Relaxed structures from a DFT study of Si on Ga's site at the Sb core of the 90° Shockley partial in GaSb (F-43m)

They can include metastable forms and reference structures, such as a clean host or a free molecule. Learned potentials proposed many of the starting structures, and made any amorphous part.

The defect in the dipole's cell (Ga287Sb288Si, charge +1), relaxed in r2SCAN:
576
Lattice="21.2393 -21.3152 0.0118 23.7565 21.3152 -0.032 0 0 17.3492" pbc="T T T"
Sb 22.122 -18.208 0.012
Ga 24.597 -17.313 0.011
Sb 24.488 -14.655 0.008
Sb 16.978 -14.636 0.009
Ga 19.488 -13.749 0.012
Ga 26.954 -13.726 0.003
Sb 11.883 -11.097 0.02
Sb 19.448 -11.086 0.009
Sb 26.916 -11.083 0.002
Ga 21.958 -10.205 0.005
Sb 29.419 -7.573 0.007
Sb 21.994 -7.545 0.003
Ga 24.503 -6.653 -0.002
Ga 31.893 -6.686 0.022
Ga 9.305 -6.623 0.017
Ga 16.985 -6.644 0
Sb 9.213 -3.959 0.018
Sb 17.103 -3.983 -0.005
Sb 24.605 -3.993 0.002
Sb 31.971 -4.044 0.03
Ga 4.15 -3.105 0.017
Ga 19.652 -3.105 0.001
Ga 27.11 -3.09 0.004
Sb 20.006 -0.458 0.002
Ga 1.231 0.448 0.035
Sb 22.849 3.106 -0.002
Sb 38.354 3.064 0.004
Sb 15.514 3.234 0.001
Ga 25.372 4.013 -0.003
Ga 40.852 4.02 -0.011
Ga 17.992 4.055 0.002
Sb 33.099 6.6 0.021
Sb 18.064 6.687 0.006
Sb 25.496 6.669 -0.002
Ga 28.02 7.546 0.002
Ga 35.63 7.523 -0.007
Ga 20.548 7.565 -0.003
Sb 20.574 10.211 0.003
Sb 28.062 10.209 -0.001
Ga 15.608 11.044 0.022
Ga 23.06 11.109 -0.007
Ga 30.58 11.096 0.012
Sb 23.022 13.764 -0.009
Sb 30.555 13.765 -0.004
Ga 18.043 14.576 -0.022
Ga 25.515 14.656 -0.012
Sb 25.411 17.313 -0.019
Ga 20.408 18.184 -0.016
Sb 3.772 -0.45 0.098
Ga 8.599 0.424 0.077
Ga 33.074 3.905 0.065
Sb 15.565 13.68 0.06
Ga 34.472 -3.254 0.196
Ga 14.946 0.674 0.341
Sb 34.986 -0.677 0.695
Ga 12.658 0.659 1.339
Sb 37.624 -0.653 1.92
Sb 13.229 -3.861 2.003
Sb 11.877 3.151 2.022
Sb 30.625 -11.106 2.148
Ga 13.177 -6.55 2.095
Ga 15.857 -3.044 2.143
Sb 31.102 -0.495 2.123
Ga 26.271 0.465 2.095
Ga 42.516 0.473 2.139
Ga 7.03 4.048 2.12
Ga 14.282 4.153 2.13
Ga 9.414 7.58 2.097
Ga 24.124 18.193 2.147
Sb 18.391 -18.192 2.178
Ga 20.881 -17.294 2.182
Sb 20.754 -14.642 2.177
Sb 28.188 -14.628 2.153
Ga 15.662 -13.794 2.179
Ga 23.247 -13.758 2.173
Sb 15.655 -11.106 2.171
Sb 23.201 -11.102 2.171
Ga 33.12 -10.29 2.16
Ga 10.625 -10.164 2.193
Ga 18.179 -10.206 2.18
Ga 25.688 -10.205 2.174
Sb 33.114 -7.664 2.157
Sb 25.713 -7.553 2.171
Sb 10.637 -7.467 2.18
Sb 18.217 -7.533 2.185
Ga 20.746 -6.657 2.175
Ga 28.201 -6.669 2.171
Sb 5.456 -3.971 2.195
Sb 20.863 -3.993 2.183
Sb 28.299 -4.015 2.166
Ga 38.008 -3.266 2.169
Ga 23.387 -3.091 2.169
Ga 30.789 -3.148 2.198
Ga 7.964 -3.024 2.231
Sb 16.41 -0.428 2.245
Sb 23.723 -0.442 2.151
Ga 18.901 0.449 2.203
Ga 5.084 0.453 2.25
Sb 4.595 3.096 2.169
Sb 19.144 3.104 2.173
Sb 26.632 3.109 2.152
Ga 36.939 3.862 2.166
Ga 21.639 4.003 2.17
Ga 29.204 3.964 2.158
Sb 29.296 6.639 2.16
Sb 36.887 6.57 2.155
Sb 21.759 6.658 2.168
Sb 14.346 6.766 2.163
Ga 31.841 7.502 2.204
Ga 16.842 7.561 2.173
Ga 24.257 7.563 2.167
Sb 16.851 10.194 2.187
Sb 24.301 10.222 2.166
Sb 31.87 10.198 2.177
Ga 19.327 11.089 2.169
Ga 26.808 11.114 2.165
Sb 19.279 13.734 2.165
Sb 26.785 13.776 2.161
Ga 21.757 14.636 2.157
Ga 29.295 14.68 2.167
Sb 21.654 17.288 2.15
Sb 23.775 20.851 2.158
Ga 35.586 -6.813 2.276
Sb 34.29 3.011 2.291
Sb 35.565 -4.184 2.379
Sb 7.675 -0.361 2.414
Ga 33.548 0.449 2.61
Sb 12.668 -0.381 3.87
Ga 12.079 -2.977 4.226
Sb 41.23 -0.464 4.244
Ga 29.867 0.453 4.242
Ga 38.659 0.456 4.201
Ga 10.671 4.101 4.221
Sb 10.655 6.73 4.249
Sb 22.129 -18.205 4.349
Sb 16.974 -14.65 4.342
Sb 24.481 -14.659 4.343
Ga 19.486 -13.761 4.343
Ga 26.958 -13.773 4.336
Sb 19.449 -11.1 4.342
Sb 26.904 -11.127 4.335
Ga 29.383 -10.258 4.319
Ga 14.398 -10.158 4.329
Ga 21.956 -10.216 4.339
Sb 21.989 -7.557 4.339
Sb 29.38 -7.625 4.33
Sb 14.416 -7.465 4.303
Ga 31.875 -6.848 4.333
Ga 24.487 -6.655 4.336
Sb 31.884 -4.233 4.331
Sb 24.605 -4 4.332
Ga 19.619 -3.084 4.349
Ga 27.105 -3.102 4.328
Sb 27.38 -0.45 4.304
Ga 1.25 0.457 4.327
Sb 15.43 3.108 4.276
Sb 22.864 3.106 4.333
Sb 38.323 3.098 4.32
Sb 8.205 3.223 4.323
Ga 17.917 3.986 4.334
Ga 25.39 4.008 4.324
Ga 40.848 4.006 4.307
Sb 18.03 6.641 4.341
Sb 25.513 6.671 4.327
Ga 20.518 7.534 4.334
Ga 35.632 7.509 4.335
Ga 13.124 7.6 4.335
Ga 28.038 7.557 4.326
Sb 13.117 10.224 4.34
Sb 20.554 10.186 4.333
Sb 28.089 10.231 4.327
Ga 23.041 11.093 4.334
Ga 30.612 11.141 4.336
Sb 23.002 13.749 4.329
Sb 30.621 13.83 4.327
Ga 18.051 14.598 4.347
Ga 25.496 14.639 4.326
Sb 25.386 17.295 4.318
Ga 20.414 18.202 4.314
Ga 24.605 -17.308 4.35
Sb 11.885 -11.106 4.354
Ga 16.963 -6.607 4.353
Ga 9.389 -6.501 4.357
Sb 39.22 -4.07 4.362
Sb 17.047 -3.934 4.363
Sb 9.414 -3.791 4.359
Ga 4.115 -3.12 4.351
Sb 3.757 -0.461 4.351
Sb 19.987 -0.438 4.423
Ga 15.149 0.434 4.391
Ga 22.534 0.457 4.359
Sb 30.434 3.065 4.357
Sb 33.093 6.594 4.406
Ga 15.617 11.031 4.366
Sb 15.6 13.657 4.407
Ga 34.291 -3.284 4.54
Ga 33.057 3.899 4.466
Ga 8.789 0.656 4.689
Sb 33.803 -0.693 5.064
Ga 11.071 0.646 5.693
Sb 31.152 -0.667 6.259
Sb 37.67 -0.501 6.433
Ga 42.496 0.456 6.419
Sb 11.818 3.136 6.369
Ga 9.425 7.565 6.438
Sb 18.364 -18.205 6.513
Ga 20.862 -17.309 6.516
Sb 20.741 -14.652 6.517
Sb 28.187 -14.619 6.519
Ga 23.237 -13.77 6.514
Ga 15.709 -13.741 6.51
Sb 15.679 -11.071 6.494
Sb 23.189 -11.113 6.512
Sb 30.629 -11.111 6.482
Ga 33.111 -10.254 6.52
Ga 10.625 -10.169 6.522
Ga 18.2 -10.195 6.509
Ga 25.677 -10.222 6.5
Sb 25.695 -7.573 6.505
Sb 33.109 -7.628 6.538
Sb 10.636 -7.473 6.522
Sb 18.236 -7.533 6.505
Ga 20.76 -6.656 6.509
Ga 28.182 -6.706 6.491
Ga 13.172 -6.554 6.492
Sb 28.249 -4.065 6.502
Sb 5.43 -4.006 6.508
Sb 20.877 -3.998 6.503
Sb 13.217 -3.863 6.481
Ga 30.734 -3.265 6.47
Ga 37.967 -3.164 6.508
Ga 7.925 -3.053 6.506
Ga 23.401 -3.097 6.502
Sb 23.749 -0.45 6.516
Ga 26.254 0.482 6.493
Sb 4.595 3.11 6.509
Sb 19.12 3.093 6.506
Sb 26.613 3.123 6.504
Ga 14.299 4.009 6.464
Ga 21.63 3.99 6.497
Ga 29.166 4.001 6.499
Ga 37.045 3.992 6.526
Ga 7.041 4.061 6.519
Sb 21.753 6.65 6.5
Sb 14.323 6.663 6.487
Sb 29.281 6.665 6.507
Sb 36.954 6.659 6.502
Ga 16.812 7.525 6.511
Ga 24.256 7.547 6.496
Ga 31.818 7.543 6.541
Sb 16.838 10.167 6.533
Sb 24.298 10.207 6.497
Sb 31.861 10.224 6.515
Ga 19.322 11.06 6.504
Ga 26.805 11.094 6.496
Sb 19.287 13.705 6.505
Sb 26.773 13.755 6.491
Ga 21.755 14.643 6.498
Ga 29.28 14.65 6.49
Sb 21.657 17.301 6.488
Ga 24.13 18.205 6.487
Sb 23.802 20.867 6.463
Ga 35.594 -6.799 6.579
Sb 35.572 -4.171 6.643
Ga 15.809 -3.004 6.554
Sb 7.335 -0.438 6.612
Ga 4.856 0.448 6.557
Ga 18.671 0.452 6.581
Sb 34.523 3.065 6.635
Sb 16.069 -0.344 6.737
Ga 35.244 0.496 6.938
Sb 11.07 -0.415 8.202
Ga 30.134 0.441 8.545
Ga 29.406 -10.219 8.645
Sb 14.447 -7.516 8.639
Ga 11.712 -3.007 8.552
Sb 27.545 -0.452 8.596
Sb 41.389 -0.467 8.626
Ga 38.908 0.439 8.553
Sb 30.473 3.084 8.64
Ga 10.686 4.08 8.556
Sb 10.647 6.709 8.604
Sb 22.122 -18.208 8.686
Ga 24.597 -17.312 8.685
Sb 24.489 -14.655 8.682
Sb 16.978 -14.636 8.685
Ga 19.489 -13.748 8.688
Ga 26.954 -13.726 8.675
Sb 11.883 -11.097 8.695
Sb 19.449 -11.086 8.685
Sb 26.916 -11.083 8.671
Ga 14.408 -10.193 8.668
Ga 21.958 -10.205 8.681
Sb 29.42 -7.572 8.658
Sb 21.995 -7.545 8.687
Ga 24.504 -6.653 8.682
Ga 31.894 -6.687 8.686
Ga 9.304 -6.623 8.691
Ga 16.985 -6.644 8.675
Sb 39.209 -4.098 8.653
Sb 9.213 -3.959 8.693
Sb 17.103 -3.983 8.669
Sb 24.606 -3.992 8.678
Sb 31.972 -4.045 8.677
Ga 4.15 -3.105 8.691
Ga 19.652 -3.105 8.675
Ga 27.111 -3.089 8.661
Sb 20.006 -0.458 8.675
Ga 1.231 0.448 8.709
Ga 22.517 0.46 8.657
Sb 8.268 3.104 8.658
Sb 22.849 3.106 8.671
Sb 38.355 3.065 8.679
Sb 15.514 3.234 8.672
Ga 33.073 3.908 8.744
Ga 25.372 4.013 8.67
Ga 40.852 4.02 8.664
Ga 17.992 4.055 8.675
Sb 33.099 6.602 8.698
Sb 18.065 6.687 8.678
Sb 25.496 6.669 8.672
Ga 28.02 7.546 8.677
Ga 35.63 7.523 8.668
Ga 13.125 7.563 8.655
Ga 20.548 7.565 8.671
Sb 13.118 10.2 8.665
Sb 20.574 10.211 8.675
Sb 28.062 10.209 8.673
Ga 15.608 11.045 8.703
Ga 23.06 11.109 8.666
Ga 30.58 11.096 8.686
Sb 15.565 13.681 8.748
Sb 23.022 13.764 8.663
Sb 30.555 13.765 8.669
Ga 18.043 14.577 8.668
Ga 25.515 14.656 8.661
Sb 25.411 17.312 8.655
Ga 20.407 18.184 8.658
Sb 3.772 -0.45 8.773
Ga 8.599 0.425 8.752
Ga 34.472 -3.252 8.853
Ga 14.946 0.674 9.014
Sb 34.989 -0.677 9.362
Ga 12.658 0.657 10.013
Sb 37.625 -0.649 10.594
Sb 13.228 -3.862 10.677
Sb 11.877 3.15 10.696
Sb 28.187 -14.628 10.826
Ga 23.25 -13.756 10.848
Sb 15.654 -11.106 10.846
Sb 23.205 -11.099 10.846
Sb 30.62 -11.113 10.809
Ga 25.694 -10.205 10.844
Ga 28.221 -6.656 10.817
Ga 13.175 -6.55 10.769
Sb 28.29 -4.008 10.837
Ga 38.016 -3.26 10.842
Ga 30.783 -3.17 10.838
Ga 23.385 -3.088 10.842
Ga 15.856 -3.045 10.816
Sb 31.104 -0.512 10.803
Sb 23.721 -0.44 10.825
Ga 26.269 0.465 10.766
Ga 42.517 0.474 10.813
Sb 4.595 3.097 10.843
Sb 19.144 3.103 10.846
Sb 26.631 3.109 10.826
Ga 36.939 3.86 10.841
Ga 7.03 4.047 10.795
Ga 21.639 4.003 10.843
Ga 29.203 3.965 10.835
Ga 14.286 4.143 10.806
Sb 29.294 6.64 10.837
Sb 36.887 6.568 10.83
Sb 21.76 6.657 10.84
Sb 14.353 6.754 10.84
Ga 9.416 7.571 10.769
Ga 16.847 7.556 10.849
Ga 24.258 7.563 10.84
Sb 24.303 10.222 10.839
Ga 19.334 11.086 10.844
Ga 26.808 11.115 10.839
Sb 19.291 13.732 10.842
Sb 26.787 13.777 10.834
Ga 21.766 14.637 10.833
Ga 29.296 14.68 10.841
Sb 21.656 17.289 10.824
Ga 24.125 18.195 10.822
Sb 23.777 20.853 10.834
Sb 18.393 -18.19 10.853
Ga 20.884 -17.292 10.856
Sb 20.757 -14.64 10.852
Ga 15.661 -13.795 10.854
Ga 33.112 -10.305 10.857
Ga 10.624 -10.164 10.868
Ga 18.179 -10.206 10.855
Sb 33.097 -7.652 10.868
Sb 25.731 -7.553 10.855
Sb 10.636 -7.467 10.854
Sb 18.214 -7.533 10.862
Ga 20.742 -6.656 10.853
Sb 5.457 -3.97 10.869
Sb 20.862 -3.993 10.858
Ga 7.965 -3.025 10.905
Sb 16.41 -0.429 10.917
Ga 18.9 0.448 10.876
Ga 5.085 0.453 10.924
Ga 31.84 7.503 10.879
Sb 16.858 10.189 10.86
Sb 31.869 10.198 10.853
Ga 35.596 -6.8 10.971
Sb 35.568 -4.177 11.041
Sb 34.288 3.006 10.967
Sb 7.675 -0.361 11.089
Ga 33.551 0.44 11.279
Sb 12.668 -0.382 12.544
Ga 12.079 -2.977 12.9
Sb 41.233 -0.463 12.918
Ga 29.864 0.445 12.915
Ga 38.661 0.456 12.876
Ga 10.672 4.097 12.895
Sb 10.655 6.727 12.924
Sb 22.135 -18.2 13.024
Ga 24.611 -17.301 13.025
Sb 16.975 -14.65 13.017
Sb 24.49 -14.649 13.017
Ga 19.487 -13.76 13.018
Ga 26.97 -13.761 13.011
Sb 11.884 -11.108 13.029
Sb 19.45 -11.099 13.016
Sb 26.918 -11.106 13.01
Ga 29.415 -10.272 12.994
Ga 14.396 -10.159 13.004
Ga 21.958 -10.215 13.014
Sb 21.992 -7.556 13.014
Sb 29.414 -7.612 13.004
Sb 14.412 -7.465 12.977
Si 31.882 -6.823 13.013
Ga 24.491 -6.652 13.011
Ga 16.959 -6.606 13.028
Ga 9.389 -6.501 13.032
Sb 31.884 -4.244 13.014
Sb 39.224 -4.069 13.036
Sb 24.601 -3.997 13.007
Sb 17.045 -3.934 13.038
Sb 9.414 -3.791 13.033
Ga 4.117 -3.119 13.025
Ga 19.617 -3.082 13.023
Ga 27.1 -3.097 13.003
Sb 3.758 -0.46 13.026
Sb 27.375 -0.447 12.978
Ga 1.253 0.461 13.002
Ga 22.532 0.458 13.033
Sb 15.434 3.1 12.951
Sb 22.863 3.108 13.008
Sb 30.433 3.059 13.032
Sb 38.324 3.098 12.994
Sb 8.205 3.222 12.998
Ga 17.919 3.982 13.009
Ga 25.388 4.009 12.998
Ga 40.849 4.007 12.982
Sb 18.035 6.636 13.015
Sb 25.512 6.672 13.002
Ga 20.523 7.531 13.008
Ga 35.631 7.507 13.01
Ga 13.129 7.582 13.009
Ga 28.037 7.561 13.001
Sb 13.131 10.208 13.014
Sb 20.56 10.183 13.008
Sb 28.088 10.234 13.001
Ga 15.631 11.023 13.04
Ga 23.046 11.093 13.008
Ga 30.611 11.142 13.011
Sb 23.01 13.748 13.004
Sb 30.621 13.831 13.002
Ga 18.067 14.6 13.021
Ga 25.502 14.64 13
Sb 25.388 17.295 12.993
Ga 20.418 18.203 12.988
Sb 19.985 -0.437 13.097
Ga 15.151 0.427 13.066
Ga 33.055 3.896 13.14
Sb 33.092 6.592 13.08
Sb 15.617 13.651 13.081
Ga 34.32 -3.301 13.216
Ga 8.789 0.655 13.363
Sb 33.798 -0.713 13.732
Ga 11.071 0.644 14.368
Sb 31.147 -0.686 14.927
Sb 11.818 3.135 15.045
Sb 37.671 -0.502 15.107
Ga 42.497 0.458 15.095
Ga 14.302 3.999 15.138
Ga 9.427 7.554 15.115
Sb 23.804 20.869 15.137
Sb 18.365 -18.204 15.187
Ga 20.864 -17.307 15.191
Sb 20.744 -14.651 15.191
Sb 28.186 -14.619 15.196
Ga 23.24 -13.768 15.189
Ga 15.707 -13.744 15.184
Sb 15.677 -11.073 15.168
Sb 23.193 -11.111 15.185
Sb 30.625 -11.12 15.17
Ga 33.105 -10.273 15.173
Ga 10.624 -10.169 15.197
Ga 18.199 -10.196 15.183
Ga 25.682 -10.222 15.179
Sb 25.712 -7.573 15.17
Sb 33.093 -7.621 15.181
Sb 10.635 -7.474 15.197
Sb 18.233 -7.533 15.178
Ga 35.606 -6.788 15.233
Ga 20.756 -6.655 15.181
Ga 28.202 -6.695 15.195
Ga 13.171 -6.554 15.168
Sb 28.239 -4.059 15.18
Sb 5.43 -4.006 15.184
Sb 20.875 -3.998 15.176
Sb 13.216 -3.863 15.156
Ga 30.727 -3.283 15.183
Ga 37.978 -3.162 15.185
Ga 7.925 -3.053 15.181
Ga 23.398 -3.095 15.179
Ga 15.809 -3.005 15.23
Sb 23.745 -0.448 15.19
Ga 4.856 0.449 15.231
Ga 26.25 0.483 15.17
Sb 4.596 3.111 15.184
Sb 19.121 3.092 15.182
Sb 26.612 3.124 15.178
Ga 21.63 3.989 15.173
Ga 29.163 4.003 15.17
Ga 37.041 3.985 15.2
Ga 7.042 4.06 15.194
Sb 21.754 6.649 15.177
Sb 14.33 6.65 15.159
Sb 29.279 6.667 15.179
Sb 36.952 6.654 15.176
Ga 16.816 7.519 15.184
Ga 24.257 7.547 15.171
Ga 31.817 7.543 15.216
Sb 16.846 10.162 15.209
Sb 24.299 10.207 15.173
Sb 31.86 10.224 15.189
Ga 19.328 11.057 15.177
Ga 26.806 11.095 15.171
Sb 19.3 13.703 15.176
Sb 26.775 13.756 15.167
Ga 21.765 14.644 15.171
Ga 29.281 14.65 15.165
Sb 21.659 17.301 15.163
Ga 24.132 18.207 15.161
Sb 35.579 -4.166 15.333
Sb 7.335 -0.438 15.287
Ga 18.671 0.452 15.257
Sb 34.52 3.052 15.305
Sb 16.069 -0.345 15.413
Ga 35.24 0.479 15.612
Sb 11.071 -0.415 16.877
Ga 11.712 -3.007 17.227
Ga 30.128 0.443 17.219
Ga 38.906 0.438 17.229
Ga 10.685 4.08 17.232
Ga 14.408 -10.194 17.342
Ga 29.406 -10.22 17.337
Sb 14.447 -7.516 17.314
Sb 39.211 -4.1 17.331
Sb 27.542 -0.454 17.271
Sb 41.388 -0.467 17.3
Ga 22.517 0.461 17.334
Sb 8.268 3.104 17.332
Sb 30.472 3.085 17.306
Sb 10.647 6.708 17.284
Ga 13.125 7.562 17.315
Sb 13.119 10.197 17.325
